Simulation summary

Task: estimate the r2SCAN result for AcTaO4 (Cmc21).
Answer: low-frequency dielectric constant 68.2